Simulation summary

Calculations on cubic CuNi11Al4 (space group #221) with PET-OMat-S (machine-learned potential) yield a Γ-point frequency of the computational cell's topmost phonon branch of 343.2 cm⁻¹ and an excess enthalpy over a mechanical mixture of Fm-3m Cu3Al and Fm-3m Ni3Al of -18.38 meV atom⁻¹.

With PET-OMat-S (machine-learned potential), we obtain for rhombohedral Pd6TeSe5 (space group #155) a Γ-point frequency of the computational cell's topmost phonon branch of 167.3 cm⁻¹ and an excess enthalpy over a mechanical mixture of P63/mmc PdSe and P63/mmc PdTe of 6.461 meV atom⁻¹.

With GFN1-xTB (tight binding), we obtain for In2AlGaN4 (space group Pm) a Γ-point frequency of the computational cell's topmost phonon branch of 495.8 cm⁻¹.

Calculations on vacancy-ordered double perovskite Rb2SnBr6 with PBE yield a Γ-point frequency of the computational cell's topmost phonon branch of 199.1 cm⁻¹.

Calculations on HfSiS (space group P4/nmm) with r2SCAN yield a Γ-point frequency of the computational cell's topmost phonon branch of 420.8 cm⁻¹.

Calculations on SiGe7 (space group P-43m) with GFN1-xTB (tight binding) yield a Γ-point frequency of the computational cell's topmost phonon branch of 305.3 cm⁻¹ and a ΔE_mix vs. Fd-3m Ge and Fd-3m Si of -18.91 meV atom⁻¹.

With revPBE, we obtain for AlSb a Γ-point frequency of the computational cell's topmost phonon branch of 328.1 cm⁻¹.

Calculations on tetragonal Ba2Sr2Zr2SnPbO12 (space group #115) with MACE-MPA-0 (machine-learned potential) yield a Γ-point frequency of the computational cell's topmost phonon branch of 743.5 cm⁻¹.

With r2SCAN, we obtain for K2AgInBr6 (space group Fm-3m) a Γ-point frequency of the computational cell's topmost phonon branch of 186.2 cm⁻¹.

Calculations on monoclinic LuYO3 (space group #8) with r2SCAN yield a Γ-point frequency of the computational cell's topmost phonon branch of 633.8 cm⁻¹.

Calculations on La3BiSc2Al2O12 (space group P-4) with SevenNet-0 (machine-learned potential) yield a Γ-point frequency of the computational cell's topmost phonon branch of 710.1 cm⁻¹.

With SevenNet-0 (machine-learned potential), we obtain for trigonal ordered LiFeSTe0.75Se0.25 (space group #156) a Γ-point frequency of the computational cell's topmost phonon branch of 425.7 cm⁻¹ and an excess enthalpy over a mechanical mixture of P3m1 LiFeSSe and P3m1 LiFeSTe of 5.425 meV atom⁻¹.

Calculations on cubic ordered Mg0.25Zn0.75O (space group #215) with PBE yield a Γ-point frequency of the computational cell's topmost phonon branch of 513.0 cm⁻¹ and an excess enthalpy over a mechanical mixture of F-43m ZnO and F-43m MgO of -9.416 meV atom⁻¹.

With Stillinger-Weber (force field), we obtain for a 2D sheet of WTe2 a Γ-point frequency of the computational cell's topmost phonon branch of 263.8 cm⁻¹.

With PET-OMat-S+D3(BJ) (machine-learned potential), we obtain for cubic ordered Al0.75In0.25As (space group #215) a Γ-point frequency of the computational cell's topmost phonon branch of 363.6 cm⁻¹.

Calculations on cubic ordered HgSe0.25S0.75 (space group #215) with Stillinger-Weber (force field) yield a Γ-point frequency of the computational cell's topmost phonon branch of 343.4 cm⁻¹ and an excess enthalpy over a mechanical mixture of F-43m HgS and F-43m HgSe of 2.908 meV atom⁻¹.